Computed values

Formula; System; Theory; Calculated VBM–CBM gap [eV]
Si1 Ti1; (100)-oriented film, about 10 Å thick; LDA; 0.0